Calculated properties

Within DFT (r2SCAN), Na2VAlO4 (C2/m) (no spin) (remark: doubtful: it includes the strain energy of another functional's geometry) is found to have an energy relative to the ferromagnetically initialized configuration of 1061 meV per V atom.